| compound | theory | result |
|---|---|---|
| Fm-3m CsF(100) grown on R-3m LiRhO2(10-14) | r²SCAN+rVV10 | work of separation 0.779 J/m²; shortest distance across 2.06 Å; interface dipole -2.25 eV |
| P63/mmc MoS2(0001) on top of Pm-3m LaAlO3(110) | r²SCAN+rVV10 with HSE06 band edges | valence offset (film less substrate) 2.00 eV; conduction offset (film less substrate) -1.42 eV |